Computed values

[r²SCAN+rVV10] In3Sc2Te6Y (131) (C2/m), 2 Te termination above YSc2In3Te2: isotropic surface stress f (tensile positive) = 0.3 N/m
[DFT (r2SCAN)] Al12W (211) (Im-3), half a plane of Al termination above Al: isotropic surface stress f (tensile positive) = 0.6 N/m